DFT results

| Crystal | System | Theory | Distance from the Pd atom to its nearest neighbour, Zn (charge +1) [Å] |
|---|---|---|---|
| zinc telluride | Pd at an interstitial site | DFT-HSE06 | 2.72 |